* ZrRuAl (No. 63): vdW-DF2 (remark: doubtful: it includes the strain energy of another functional's geometry) formation energy -0.6 eV per atom
* Ta₂Zr₂VN₅ (No. 187): TM (remark: doubtful: it includes the strain energy of another functional's geometry) formation energy -1.3 eV per atom
* AgSF6 (Fm-3m): PBEsol formation energy -1.4 eV per atom
* Pd₅Ge (No. 12): MACE-MPA-0 (machine-learned potential) formation energy -0.3 eV per atom
* HfPtAuCu (No. 119): PBEsol formation energy -0.6 eV per atom
* TiIr₂Zn (No. 123): r2SCAN formation energy -0.7 eV per atom
* MgTi₂C (No. 160): rev-vdW-DF2 formation energy -0.5 eV per atom
* GaSb₃Se₃Te₃ (No. 6): r²SCAN+rVV10 formation energy -0.2 eV per atom
* Ca₂Zn₂SeS₃ (No. 5): r²SCAN+D3(BJ) (remark: doubtful: it includes the strain energy of another functional's geometry) formation energy -1.6 eV per atom
* RbCdInBr₆ (No. 149): LDA (remark: doubtful: it includes the strain energy of another functional's geometry) formation energy -1.3 eV per atom
* Mn₂FeNi (No. 25): MACE-MPA-0 (machine-learned potential) formation energy 0.0 eV per atom
* ordered CaSe₀.₈Te₀.₂ (No. 71): PBEsol formation energy -2.0 eV per atom